DFT results

We ran r2SCAN on AuNiY (space group C2/m, No. 12) and found that its interband ε2 (3 eV) is 12 and its interband ε2 (5 eV) is 5.8.

We ran r2SCAN on CuNbSi2 (space group P4/nmm, No. 129) and found that its interband ε2 (0.5 eV) is 10, its interband ε2 (0.75 eV) is 19, its interband ε2 (1 eV) is 26, its interband ε2 (1.25 eV) is 24, its interband ε2 (1.5 eV) is 19 and its interband ε2 (2 eV) is 27.

When Mg2PdCu (space group P4/mmm) is calculated with r2SCAN, the interband ε2 (3 eV) is 5.5 and the interband ε2 (5 eV) is 4.0.

We ran r2SCAN on C36 Zn2Ta (space group P63/mmc, No. 194) and found that its interband ε2 (0.5 eV) is 66, its interband ε2 (0.75 eV) is 50, its interband ε2 (1 eV) is 48, its interband ε2 (1.25 eV) is 35, its interband ε2 (1.5 eV) is 33 and its interband ε2 (2 eV) is 18.

We ran r2SCAN on Zr6HfMg (space group P4/mmm, No. 123) and found that its interband ε2 (0.5 eV) is 84, its interband ε2 (0.75 eV) is 62, its interband ε2 (1 eV) is 47, its interband ε2 (1.25 eV) is 40, its interband ε2 (1.5 eV) is 33 and its interband ε2 (2 eV) is 23.

When Er3Rh3Ga8 (space group Immm) is calculated with r2SCAN, the interband ε2 (0.5 eV) is 56, the interband ε2 (0.75 eV) is 44, the interband ε2 (1 eV) is 36, the interband ε2 (1.25 eV) is 26, the interband ε2 (1.5 eV) is 21 and the interband ε2 (2 eV) is 22.

When Rh4Pd3CaO12 (space group Im-3, No. 204) is calculated with r2SCAN, the interband ε2 (3 eV) is 9.6 and the interband ε2 (5 eV) is 5.9.

We ran r2SCAN on NiPa2C2 (space group I4/mmm, No. 139) and found that its interband ε2 (0.5 eV) is 38, its interband ε2 (0.75 eV) is 30, its interband ε2 (1 eV) is 13, its interband ε2 (1.25 eV) is 14, its interband ε2 (1.5 eV) is 13 and its interband ε2 (2 eV) is 19.

When Zn5Pt2Sc4 (space group P2/m, No. 10) is calculated with r2SCAN, the interband ε2 (3 eV) is 10 and the interband ε2 (5 eV) is 9.5.

When Pd3Ge (space group I4/mcm, No. 140) is calculated with r2SCAN, the interband ε2 (0.5 eV) is 66, the interband ε2 (0.75 eV) is 56, the interband ε2 (1 eV) is 51, the interband ε2 (1.25 eV) is 42, the interband ε2 (1.5 eV) is 38 and the interband ε2 (2 eV) is 29.

We ran r2SCAN on Y4Ni3Sn (space group Pmm2) and found that its interband ε2 (3 eV) is 9.6 and its interband ε2 (5 eV) is 5.9.

We ran r2SCAN on GaTiCo2 (space group Fm-3m, No. 225) and found that its interband ε2 (0.5 eV) is 13, its interband ε2 (0.75 eV) is 12, its interband ε2 (1 eV) is 13, its interband ε2 (1.25 eV) is 13, its interband ε2 (1.5 eV) is 15 and its interband ε2 (2 eV) is 21.